Computed values

crystal  symmetry  system  functional  remark  result  experiment
(10-10) Pd2Si surface  P-62m, #189  outer planes as cut: Si/Pd/Pd/Si at depths of 0.0/0.3/1.5/1.9 Å  RPBE//rev-vdW-DF2  not checked against measurements  work function 4.60 eV  Pd2Si (P-62m): work function = 5.1 eV (approximate mid-value of reported values)
rearranged form of bare β-Ga2O3(010), after adsorbing 7.3 HF per nm²  -  removal of one surface atom as H2O(g), 1.37 nm² cell  r²SCAN+rVV10  not checked against measurements; a rebuilt layer, which a real surface needn't reach; an upper bound  ΔE_removal at the most favorable site found, with any ligands drawn from the surface 1.79 eV  -
interstitial O in amorphous In-Zn oxide (In:Zn = 2:1)  -  at a site where it rests at charge 0 as a peroxide ion, with O bonded to In at 2.26 Å, In at 2.31 Å, In at 2.34 Å, and O bonded to In at 2.22 Å, In at 2.33 Å, Zn at 2.47 Å, Fermi level at the conduction band minimum, against ½O2  HISS  a learned potential made the glass; not checked against measurements, and a related check on crystals missed; a single hole may be bound too weakly; one site in one model  energy of formation for charge state -1 -0.08 eV  -
H/Ge(100)-(2×1) with H-Ge-Ge-H dimers  -  etch step (*Ge)GeF3 + HCl(g) → *GeH + GeClF3(g) (HCl breaking the last Ge-Ge back bond; once the site has reacted with 2 HF), 1.28 nm² slab model  RPBE//r²SCAN+rVV10  not checked against measurements; a better way to the gas may need less; may include the relief of strain in an etched pit; other bonds change too  desorption energy E_des of the volatile product -0.28 eV  -
the reaction Mo((CH3)3CN)2(N(CH3)2)2* → Mo((CH3)3CN)2(N(CH3)2)* + N(CH3)2* on Mo(110) precovered with 9.1 H per nm²  -  1.75 nm² cell  RPBE//rev-vdW-DF2  -  transition-state energy relative to the gas-phase reactant 0.82 eV; ΔΔE_TS (covered − clean, each vs. gas phase) 0.61 eV  -
alpha-Al2O3  R-3c  interstitial H, in its lowest form at each charge  DD-r²SCAN  not checked against measurements  lowest principal value of the defect elastic dipole, q = -1, Fermi energy at the valence-band maximum (expansion positive) -6.6 eV; elastic dipole tensor, middle principal component, q = -1, EF at VBM, positive if the defect expands the lattice 17.3 eV; maximum principal elastic dipole, charge -1, EF − E_VBM = 0 (positive for expansion) 17.3 eV  -
a-SiO2 with an OH site density of 4.1 sites/nm²  -  reaction O-[C5H13O2Si]* + Mo(NtBu)2(NMe2)2 → O-Mo(NtBu)2(NMe2)* + [C5H13O2Si]NMe2 (Mo(NtBu)2(NMe2)2 = bis(tert-butylimido)bis(dimethylamido)molybdenum) at a full inhibitor layer of trimethoxy(propyl)silane (bound by Si(nPr)(OMe)3 + H* → SiC5H13O2* + CH4O; 2.8 per nm²), supercell area 1.45 nm², p_gas = 10 Pa  transition-state theory on ωB97M-V//r²SCAN+rVV10  not checked against measurements; from a constrained structure, not a true saddle; one patch of a glass that a learned potential made; the final products' energy is unknown; the slab has a lower form; with estimated vibrations  log10 of the net rate per site in s⁻¹ at 150 °C, ignoring competing reactions -51.6; log10 of the net rate per site in s⁻¹ at 250 °C, ignoring competing reactions -43.3; log10 of the net rate per site in s⁻¹ at 350 °C, ignoring competing reactions -37.6  -
gaseous AlH(NH2)  -  name: amidohydridoaluminium  binary-encounter-Bethe (BEB) theory on Hartree-Fock orbitals with an ωB97M-V threshold  not checked against measurements  maximum total ionisation cross section by electron impact 6.50 Å²; electron energy at the ionization cross section maximum 60 eV  -
Si(100)-(2×1) with 0.5 ML OH and 0.5 ML H (one of each on every dimer, OH all on one side of the row)  -  band of the N-C stretch of CH3 bonded to N (mixed with the C-C stretch of CH3 bonded to C; the lower in wavenumber of 2 such; 3 modes per cell) at the reacting site after the step O-H* + Hf(NEtMe)4 → O-Hf(NEtMe)3* + HNEtMe, A_cell = 1.2 nm²  rev-vdW-DF2  not checked against measurements; the product may have lower forms  IIR per cell (E ⊥ surface) 4.4 km/mol  -
bare Co(0001)  -  ordered monolayer of the carboxylic acid C7H6O2 (R-COOH → RCOO* + ½ H2, R = phenyl), 4.76 molecules per nm², 2 per cell  BEEF-vdW on rev-vdW-DF2 geometries  not checked against measurements; uncertain by about 0.2 μB  ΔM_spin of the FM slab upon adsorption 0.0 μB per molecule  -
N2OSi2  Cmc21, #36  Ir_{Si} defect  DFT-r2SCAN  -  r_min(Ir–O), charge state q = +2 1.82 Å; off-center displacement of Ir (charge state +2) 0.18 Å; r_min(Ir–O), charge state q = +1 1.83 Å; off-center displacement of Ir (charge state +1) 0.24 Å; r_min(Ir–O), charge state q = 0 1.92 Å; off-center displacement of Ir (charge state 0) 0.31 Å  -
zinc-blende AlAs  F-43m  Se on As's site, charge +1  DFT-PBEsol  -  Se-Al bond length (4 nearest Al atoms) 2.55 Å; harmonic selenium–aluminum stretch constant for the 4 closest aluminum atoms 3.0 eV/Å²  -
short-circuited metal-ferroelectric-metal capacitor of P4mm PbZr0.5Ti0.5O3(001) with SrO-terminated SrIrO3(001) as the metal  -  17 cation planes thick, ending in (Zr,Ti)O2, ordered alloy, cubic perovskite SrIrO3 strained to fit the film, abrupt single-domain model, at the interface that the polarization points away from  r²SCAN+rVV10  not checked against measurements  density of atomic contacts across the interface between film-side Ti and electrode-side Sr 12.6 per nm²; closest Ti(film)···Sr(electrode) contact 3.46 Å; mean interfacial bond length between film Ti and electrode Sr 3.46 Å  -
amorphous In-Ga-Zn oxide (In:Ga:Zn = 2:2:1)  -  O atom (bonded to 2 In, 1 Ga and 1 Zn at 1.87 to 2.61 Å), defect-free, quenched sample 8  LAK on r²SCAN geometries  such values missed their lab check; a learned potential made the glass  ¹⁷O quadrupolar coupling constant C_Q -2.63 MHz  -
gas-phase ligand exchange between HfCl4 and Al(CH3)3 to form Hf(CH3)Cl3 and Al(CH3)2Cl  -  -  PBE0-D3(BJ)//ωB97X-D3(BJ)  not checked against measurements  enthalpy of reaction at 298 K 12.0 kJ mol⁻¹  -
cation-codoped polar orthorhombic HfO2 containing Al (3.12% of cation sites) and Ta (3.12% of cation sites)  -  zero pressure, single Hf30AlTaO64 SQS realization, uniform (no nucleation or domain walls) switching through the tetragonal phase  r²SCAN+rVV10  this method missed its lab check; the tetragonal structure is distorted; real films switch at far lower fields  Ec,int from the path's maximum slope, forward direction 16.1 MV/cm; ideal coercive field from the steepest point of the switching energy profile, backward 16.8 MV/cm  -
polar orthorhombic (Pca21) ZrO2 with Mg on 9.38% of the cation sites and compensating vacancies on 4.69% of the O sites  -  at zero stress, single quasirandom Zr29Mg3O61 supercell without domain walls, tensor axes: 1 long axis, 3 along P (P = 0 in fluorite)  r²SCAN+rVV10  a more distorted form of the stress-free polar phase is lower; functionals disagree widely  e33 (clamped-ion) 0.50 C/m²; e33 − e33^(0), with e33^(0) the clamped-ion term -0.93 C/m²  -
gaseous Ga(tfac)  -  tfac: trifluoroacetylacetonato  PBE0-D3(BJ)  -  molecular dipole 3.24 D; HOMO energy level -7.09 eV; calculated HOMO-LUMO energy gap 4.91 eV; ZPVE 234.4 kJ mol⁻¹; S⦵(298 K) 447 J/(mol K); calculated harmonic wavenumber of the strongest IR absorption band 1675 cm^-1  -
SiMe3F adsorbed on bare anatase TiO2(101)  -  coverage 0.86 per nm², reacted: split into SiC3H9 (on O) and F (on Ti), 1 Si-F bond opened  HSE06-D3//r²SCAN+rVV10  not checked against measurements; other products may be lower  adsorption energy of the reacted state relative to the gas-phase molecule (negative if exothermic) -1.32 eV  -
aqueous-phase hydrolysis of the Si-O linkage by H3O⁺ in the Si(OSiH3)(OH)2-OSiH3 cluster representing SiO2  -  3 additional explicit water molecules, 1 M etchant, associative mechanism  ωB97M-V/SMD//B3LYP-D4  this method missed its lab check; probably too high, as the hydronium must stay beside the bond  Gibbs free energy barrier at 25 °C (largest rise from the reactants or any preceding minimum) 86.8 kJ mol⁻¹; log10 of the reaction rate per bond in 1/s from the Eyring equation at 25 °C with 1 M etchant -2.4; Eyring log(k2/M⁻¹ s⁻¹) per bond at 25 °C and infinite dilution -2.4  -
amorphous InGaZnO4 cooled from the melt at 3 K/ps  -  Zn atom (bonded to 4 O; 3.47 Å from the defect) at interstitial H (charge -1; as H on metal; nearest metals Zn at 1.7 Å, In at 1.8 Å, In at 2.8 Å, Ga at 3.3 Å and Zn at 3.5 Å)  DFT-r2SCAN  not checked against measurements; a learned potential made the glass; usually not the lowest form at this charge; without the cell's charged background, about 0.2 eV higher per unit of positive charge; with the core hole its sign may differ  initial-state contribution to the Zn 1s binding energy shift from the average over Zn atoms in the defect-free film -0.27 eV; initial-state zinc 1s core-electron binding energy minus that of the same atom without the defect -0.25 eV  -
wurtzite-type Al0.75Sc0.25N containing Si at 6.25% of cation sites and charge-balancing cation vacancies at 2.08% of cation sites  -  (0001) film, -3% biaxial strain, one Al32Sc12Si3N48 SQS  DFT-r2SCAN  not checked against measurements  piezoelectrically stiffened longitudinal sound velocity along the c axis 9.85 km s⁻¹  -
amorphous gallium zinc oxide (1:1 Ga:Zn) with one O replaced by N  -  O site, original bond lengths 1.89 Å (Ga) and 1.94, 1.97, 2.05 Å (Zn), Fermi energy at the CBM, relative to ½N2 and ½O2  DFT-r2SCAN  a learned potential made the glass; not checked against measurements, and a related check on crystals missed; one site in one model  energy of formation for charge state +1 5.92 eV; energy of formation for charge state -1 3.36 eV  -
amorphous In-Ga mixed oxide with a molar In-to-Ga ratio of 1:5  -  O atom (bonded to 1 In and 2 Ga at 1.84 to 2.39 Å), pristine structure from quench run 2  r²SCAN with semicore states  such values missed their lab check; a learned potential made the glass  ¹⁷O quadrupolar coupling constant C_Q 5.73 MHz  -